Calculated properties

crystal, symmetry, system, functional, remark, defect formation enthalpy ΔHf [eV]
HfZrCN, R3m, "neutral Zr vacancy, 28-atom cell, from the pure elements", PET-OMat-S (machine-learned potential), -, 4.99
HfN₃TiZr, P3m1, "V_N[0] center (next to 3 Ti and 3 Zr), 24-site supercell, all Δμ = 0 relative to the elemental phases", PET-OMat-S (machine-learned potential), -, 3.01
SnGeO4, Cmmm, "neutral O vacancy (next to 1 Ge and 2 Sn), 24-atom cell, from the pure elements", DFT-PBEsol, -, 3.86
Ba2PtAuAs2, P-6m2, "neutral Au-on-Pt antisite, 24-atom cell, from the pure elements", BLYP, doubtful: it includes the strain energy of another functional's geometry, 0.50
Cu3Au-type InMg₃, -, "V_In[0] center, in the indium-rich limit, using a cell of 32 atoms", MACE-MPA-0 (machine-learned potential), -, 1.12
CdHgS₈Zn₆, P3m1, "V_S[0] center (site 4 of 8), 48-site supercell, all Δμ = 0 relative to the elemental phases", DFT-PBEsol, -, 3.74
LuBi2O4Cl, P4/mmm, "neutral Bi vacancy, 32-atom cell, from the pure elements", PET-OMat-S (machine-learned potential), -, 6.77
K₂Se₃, Cc, "V_Se[0] center (5-fold site), in the potassium-rich limit, using a cell of 30 atoms", MACE-MPA-0+D3(BJ) (machine-learned potential), -, -0.59
Al₂N₅Sc₃, R3̄m, "Al_Sc[0] center (site 2 of 2), 40-site supercell, all Δμ = 0 relative to the elemental phases", RPBE, doubtful: it includes the strain energy of another functional's geometry, 1.58
Ag₃Cd, P6₃/mmc, "V_Ag[0] center, in the silver-rich limit, using a cell of 24 atoms", DFT (LDA), doubtful: it includes the strain energy of another functional's geometry, 0.94
Ti2MoAl, Fm-3m, "neutral Al-on-Mo antisite, 32-atom cell, from the pure elements", DFT-PBEsol, -, -0.81
C₄HfNbTa₂, C2/m, "Hf_Ta[0] center, 32-site supercell, all Δμ = 0 relative to the elemental phases", DFT-PBEsol, -, -0.63
Al₂SSe, P6̄m2, "V_Al[0] center (next to 1 Al and 3 Se), 32-site supercell, all Δμ = 0 relative to the elemental phases", PET-OMat-S+D3(BJ) (machine-learned potential), -, 2.25
PdRuSi₄, R3̄m, "V_Si[0] center (4-fold site), 24-site supercell, all Δμ = 0 relative to the elemental phases", SevenNet-l3i5 (machine-learned potential), -, 0.81
LiGaS2, R3m, "neutral Li vacancy, 28-atom cell, from the pure elements", PBE+D3, doubtful: it includes the strain energy of another functional's geometry, 3.54
CN₂Nb₃, P6̄m2, "V_N[0] center, 24-site supercell, all Δμ = 0 relative to the elemental phases", DFT-PBEsol, -, 4.14
BiSbSeTe2, Cm, "neutral H interstitial, 30-atom cell, from the pure elements", r2SCAN+D3(BJ), doubtful: it includes the strain energy of another functional's geometry, 1.29
CN₃Zr₄, Pmmm, "V_C[0] center, 32-site supercell, all Δμ = 0 relative to the elemental phases", DFT-r2SCAN, -, 2.10
AlN, F4̄3m, "Liᵢ[0] center, in the aluminum-rich limit, using a cell of 32 atoms", DFT-PBE, doubtful: it includes the strain energy of another functional's geometry, 2.68
Al₃As₃In₂P₂, Cm, "V_Al[0] center (next to 1 As and 3 P), 30-site supercell, all Δμ = 0 relative to the elemental phases", PET-OMat-S (machine-learned potential), -, 4.33
Ni2TlS2, I4/mmm, "neutral B interstitial, 25-atom cell, from the pure elements", SevenNet-0 (machine-learned potential), -, 0.16
S₃SeSnTi, P3m1, "Oᵢ[0] center, 24-site supercell, all Δμ = 0 relative to the elemental phases", MACE-MPA-0+D3(BJ) (machine-learned potential), -, -1.28
Se₄SnTa, P3̄m1, "Fᵢ[0] center, 24-site supercell, all Δμ = 0 relative to the elemental phases", PBE+D3(BJ), -, -1.58
HgS₂Zn, P3m1, "Hg_Zn[0] center (site 2 of 3), 36-site supercell, all Δμ = 0 relative to the elemental phases", DFT (LDA), doubtful: it includes the strain energy of another functional's geometry, 0.82